{"formula": "Sc diffusion in bulk Ru", "xc": "RPBE", "remark": "the same calculation in r2SCAN missed its lab check", "energy of the substitutional Sc above the most stable state of Sc there [eV]": 0.00, "energy of the pair of substitutional Sc and a vacancy on Ru sites above the most stable state of Sc there [eV]": 2.32}